Simulation summary

HfZrMoIr (space group F4̄3m, #216) by PBEsol -> K_0 200 GPa